Calculated properties

| crystal | symmetry | system | method | formation energy per atom [eV/atom] | lab value |
|---|---|---|---|---|---|
| orthorhombic NiPdTe2 | #71 | - | r²SCAN+rVV10 | -0.21 | - |
| monoclinic NaAgRe2O8 | #12 | - | r²SCAN+rVV10 | -1.64 | - |
| BaZr0.905Sn0.095O3 | #221 | random solid solution | r2SCAN | -3.49 | - |
| RhAl0.5Zn0.5 | Pm-3m | random alloy | r2SCAN | -0.86 | - |
| monoclinic CoTeO4 | #10 | - | r²SCAN+U+rVV10 | -1.10 | - |
| PbTeS (11.4% S) | #225 | random solid solution | r²SCAN+rVV10 | -0.50 | - |
| Cu2HgSnTe3S | #121 | random solid solution | r²SCAN+rVV10 | -0.20 | - |
| YTi0.375Al0.625O3 | #62 | random solid solution | r²SCAN+U | -3.66 | - |
| CdZnTe (11.4% Cd) | #216 | random solid solution | r²SCAN+rVV10 | -0.53 | - |
| Mo0.95Zr0.05Se2 | #160 | random solid solution | r²SCAN+rVV10 | -0.77 | - |
| trigonal Zn2TeSe | #156 | - | r²SCAN+rVV10 | -0.65 | - |
| Au0.492Ag0.508 | #225 | random solid solution | r2SCAN | -0.06 | - |
| Ag3BiO4 | P-43n | - | r2SCAN | -0.42 | - |
| CaFe3CuAl8 | #139 | random solid solution | r2SCAN | -0.29 | - |
| Cd0.35Zn0.65SnAs2 | #122 | random solid solution | r²SCAN+rVV10 | -0.22 | - |
| orthorhombic U2O2Cl5 | #65 | - | r2SCAN | -2.59 | U2O2Cl5 (phase not stated): formation enthalpy = -2197.4 kJ/mol, or -2.5305 eV/atom (single crystal, 298 K) |
| Ni0.25Zn0.75Pt | #123 | random solid solution | r2SCAN | -0.50 | - |
| hexagonal AlZr4N3 | #194 | - | r2SCAN | -1.58 | - |
| zircon-type LuVO4 | #141 | - | r2SCAN | -3.25 | - |
| Mg3FeCl8 | C2/m | - | r²SCAN+U+rVV10 | -1.92 | - |
| rhombohedral InP3 | #166 | - | r2SCAN | -0.14 | - |
| CuTe2Cl | P21/c | - | r²SCAN+rVV10 | -0.37 | - |
| Hf0.925Si0.075O2 | #14 | random solid solution | r2SCAN | -3.69 | - |
| triclinic Pr3CBr5 | #2 | - | r²SCAN+rVV10 | -1.81 | - |
| Ru0.25Cr0.75Si | #198 | random solid solution | r2SCAN | -0.30 | - |
| orthorhombic MnF4 | #64 | - | r²SCAN+U+rVV10 | -2.38 | MnF4 (phase not stated): formation enthalpy = -1108 kJ/mol (298 K) |
| Al0.733Ru0.267As | #216 | random solid solution | r2SCAN | -0.31 | - |
| cubic SmH2 | #225 | - | r2SCAN | -0.77 | formation enthalpy = -187.4 kJ/mol, or -0.6474 eV/atom (single crystal, 298 K) |
| Mg0.367Zn0.633SiAs2 | #122 | random solid solution | r2SCAN | -0.32 | - |
| triclinic In2NpF4 | #2 | - | r²SCAN+rVV10 | -2.67 | - |
| rhombohedral HfP2S6 | #146 | - | r²SCAN+rVV10 | -0.79 | - |
| cubic Sr2YSbO6 | #225 | - | r2SCAN | -2.90 | - |